Simulation summary

When Li on the Ga site neighboring Ge on the Ga site in wurtzite GaN (space group P6_3mc) (charge 0, spin 1/2, about Cs symmetry, nucleus: Ga with 4 N at 1.93 to 1.96 Å, 1.94 Å from the atom with the most spin, mean of 2 alike) is calculated with HSE06 (remark: the isotropic part lacks core polarization), the principal ⁶⁹Ga hyperfine value (smallest in size) is -93.2 MHz, the principal ⁶⁹Ga hyperfine value (middle in size) is -94.1 MHz and the principal ⁶⁹Ga hyperfine value (largest in size) is -94.7 MHz.